Crystal, Symmetry, Case, Functional, Remark, Result
Zn5Ba, "Cmcm, orthorhombic", "crystal structure from r²SCAN, lattice constants ordered c < b < a", LAK, -, "specific Sharvin conductance, (111) plane 0.414 ×10¹⁵ S/m²"
the reaction SiH4* → SiH3* + H* on Ru/Si-terminated CsCl-type RuSi(110), -, -, r2SCAN+rVV10//rev-vdW-DF2, the same calculation in rev-vdW-DF2 missed its lab check; it probably has a faster way to split, barrier height from the adsorbed reactant to the transition state 0.44 eV; apparent activation energy relative to the gas-phase reactant -1.34 eV
gas-phase reaction IrF5 + NH3 → IrF4(NH2) + HF, -, -, ωB97M(2)//PBE0-D3(BJ), not checked against measurements; a ground state's spin is unsure, "heat of reaction at 298 K (ΔH, negative if exothermic) -147.5 kJ/mol"
monoclinic HfO2(010) between Mo(110) electrodes with 5.6 more O per nm², -, Hf atom (bonded to 7 O at 2.01 to 2.24 Å; 3.2 Å into the monoclinic HfO2(010) from the electrode's outer plane) in a stack, PBEsol ΔSCF on r2SCAN geometries, atoms' shifts narrowly missed their lab check; one small model of the interface; the oxide's binding energies are probably too high, "Hf 4f chemical shift with respect to HfF4 vapour (solid's binding energy from the Fermi level, vapour's from the vacuum level) -8.67 eV"